We ran RPBE on r2SCAN geometries on one impact of a neutral 14.3 eV Xe atom on bare Pt(111) surface (angle to normal: 45°, impact parameters: 1.69 Å and 0.41 Å (two top-layer Pt atoms), slab temperature: 0 K, time: at max. force on projectile) (remark: not checked against measurements; one trajectory, not a mean) and found that its E_pot relative to the resting slab plus the isolated projectile is 4.55 eV.